Calculated properties

formula  symmetry  system  measured  theory  remark  result
(001)-oriented tritantalum pentanitride surface  Cmcm, No. 63  15.4 Å thick  -  BLYP  doubtful: it includes the strain energy of another functional's geometry  surface energy 1.3 J/m2
(11-20)-oriented AsCdCs₄P surface  R3m, No. 160  15.5 Å thick  -  r2SCAN meta-GGA  -  mean distance to the nearest neighbour 3.083 Å; distance between the film's outermost nuclei 12.95 Å; shortest distance between two atoms 2.392 Å
O₆Se₂Ti  P2₁/c, No. 14  Ta incorporated on the Ti sublattice, 1 in every 4 substituted  -  r2SCAN meta-GGA  -  theoretical widest gap near the Fermi level 2.765 eV; theoretical gap between filled and empty levels 0.000 eV
Te6O11Br2  Cmcm  -  -  HSEsol  -  theoretical widest gap near the Fermi level 3.604 eV; theoretical gap between filled and empty levels 3.604 eV
(001)-oriented Al₂Ga surface  I4/mmm, No. 139  5.9 Å thick  -  revPBE  doubtful  density of states within about 0.2 eV of the Fermi level 0.495 states/eV per atom
MoS₆W₂  Cm, No. 8  isolated sheet, 1 layer thick  -  vdW-DF-cx  -  electron affinity 4.1 eV
Cl₆Mg₂Zn  -  Br incorporated on the Cl sublattice (next to 1 Mg and 2 Zn) in a sheet, 1 in every 18 substituted  -  PBE+U  -  electron affinity 3.1 eV
211 MAX phase AlCTi₂  -  neutral C vacancy, supercell size: 32 atoms, reference: pure elements  -  AM05  doubtful: it includes the strain energy of another functional's geometry  defect formation energy 3.0 eV
MoSeTe  P3m1, No. 156  -  -  rev-vdW-DF2  -  volume 23 Å³/atom
MgCd4HgSe3S3  Cm  -  -  PBE0@PBE  -  theoretical band gap 2.3 eV
(100)-oriented InN₄ScY₂ surface  I4/mmm, No. 139  11.9 Å thick  -  BLYP  doubtful: it includes the strain energy of another functional's geometry  surface energy 0.6 J/m2
CrNbC2  -  (11-20) film, about 7 Å thick (on the ordered crystal's own axes), with Zr for the outermost Cr  -  DFT (PBE)  doubtful  mean distance to the nearest neighbour 2.078 Å; height between the outermost atoms 6.206 Å; distance from a replaced site to the nearest atom of the rest of the film 2.186 Å
AgBrCl₃Li₃  I4mm, No. 107  -  -  MACE-MPA-0+D3(BJ) (machine-learned potential)  doubtful: it relaxed to a cell whose proportions differ from the given one's by over 8%  volume 19 Å³/atom
(110)-oriented zinc-blende indium monoantimonide surface  F-43m, No. 216  6.9 Å thick  ionisation energy = 4.77 eV (single crystal, (110) face, 300 K, p-type, 5e14 cm-3, photoelectric emission)  r2SCAN meta-GGA  -  ionization energy 4.8 eV
antimony tritelluride  Pnma, No. 62  -  -  PBE+D3(BJ)  -  lattice constant a 12.49 Å; lattice constant b 4.218 Å; lattice constant c 12.02 Å
Al₂BGaNP₃  Amm2, No. 38  neutral Ga vacancy, supercell size: 32 atoms, reference: pure elements  -  MACE-MPA-0 (machine-learned potential)  -  defect formation energy 2.0 eV
La₂Sb  I4/mmm, No. 139  neutral interstitial H atom, 30-atom cell, Sb-rich growth conditions  -  PET-OMat-S (machine-learned potential)  -  defect formation energy -0.6 eV
vacancy-ordered double perovskite cesium hexachlorostannate(IV)  -  (111) face, 18.6 Å thick  -  r2SCAN meta-GGA  -  electron affinity 3.8 eV
BST 50/50  Cm, No. 8  Ca incorporated on the Ba sublattice, 1 in every 4 substituted  Ba0.5Sr0.5TiO3 (alloy, Pm-3m): optical gap = 3.2 eV (film, spin-coated at 8000 rpm on Si, annealed at 850 C, Tauc plot from reflectance)  HSE03  doubtful: the cells may differ in a second way, such as a distortion that only some of them made, so their differences needn't come from the stated change  theoretical widest gap near the Fermi level 3.170 eV; theoretical gap between filled and empty levels 3.170 eV
Br₂KPTi  P-6m2, No. 187  -  -  DFT (PBE)  -  density of states within about 0.4 eV of the Fermi level 0.299 states/eV per atom
2H-SSeW  P6₃mc, No. 186  isolated sheet, 3 monolayers  -  DFT-LDA  doubtful  electron affinity 3.6 eV
HfZrTi2O8  Pmmm  -  -  r2SCAN meta-GGA  -  density 5.886 g/cm³; mean distance to the nearest neighbour 2.003 Å; lattice constant a 3.111 Å; lattice constant b 6.673 Å; lattice constant c 6.706 Å; mean distance from Zr to its 6 nearest neighbours 2.066 Å
K3TaNb2O9  Cm  N substituting for O (site 6 of 6), 5.56% N  -  SCAN  -  net spin moment of the cell 1 μB; largest spin moment on one atom 0.547 μB
(11-20)-oriented wurtzite gallium monoarsenide surface  -  12.0 Å thick  GaAs (F-43m): surface energy = 0.73 J/m² (single crystal, (110) face, indentation bend fracture)  DFT (PBEsol)  -  surface energy 0.6 J/m2
(010)-oriented GeNiPtSi surface  Pmc2₁, No. 26  6.0 Å thick  -  DFT (PBE)  -  mean distance to the nearest neighbour 2.353 Å; distance between the film's outermost nuclei 4.521 Å; shortest distance between two atoms 2.317 Å
AlGa₄Sb₅  R3m, No. 160  -  -  PET-OMAD-S+D3(BJ) (machine-learned potential)  -  bulk modulus 54 GPa
(100)-oriented Rh₂Si₂Y surface  I4/mmm, No. 139  4.0 Å thick  -  r2SCAN meta-GGA  -  work function 4.3 eV
PdAuSn8  C222  (010) surface, 11.5 Å film  -  DFT-LDA  -  work function 4.2 eV
(001)-oriented GeSiTi surface  C2/c, No. 15  6.5 Å thick  -  WC  -  density of states within about 0.2 eV of the Fermi level 0.956 states/eV per atom
(010)-oriented Hg₂Te₃Zn surface  Imm2, No. 44  13.3 Å thick  -  HSE06 hybrid DFT  -  electron affinity 4.1 eV
ZrTiSi2  Pmc21  Hf substituting for Zr, 25% Hf  -  r2SCAN meta-GGA  -  density of states within about 0.4 eV of the Fermi level 0.342 states/eV per atom
Ge₃N₈Si₃  P-6, No. 174  Bi incorporated on the Ge sublattice, 1 in every 6 substituted  -  AM05  doubtful: it includes the strain energy of another functional's geometry  substitution energy 5.2 eV